orthorhombic ZrTiSi2 in Amm2; r2SCAN; phonon-limited resistivity at 300 K: 16.1 μΩ cm
ZrVW2 in P4/mmm; PBEsol; phonon-limited resistivity at 300 K: 22.1 μΩ cm
orthorhombic Mo2Ru3Ag2Rh in Amm2, using the Mo2Ru3Ir2Rh cell parameters; PBEsol; phonon-limited resistivity at 300 K: 21.0 μΩ cm
V2In in I4/mmm, +1.5% uniaxial strain along [001]; PBEsol; phonon-limited resistivity at 300 K: 16.6 μΩ cm
hexagonal HfPdGe in P-6m2; PBEsol; phonon-limited resistivity at 300 K: 25.2 μΩ cm
tetragonal TiVW6 in P4/mmm; r2SCAN; phonon-limited resistivity at 300 K: 5.4 μΩ cm
rhombohedral Ca2Cu3Si in R-3m, using the Ca2Ir3Si cell parameters; PBEsol; phonon-limited resistivity at 300 K: 17.6 μΩ cm
TaTiB4 in Pmmm, 1 + 1 superlattice; r2SCAN; phonon-limited resistivity at 300 K: 5.6 μΩ cm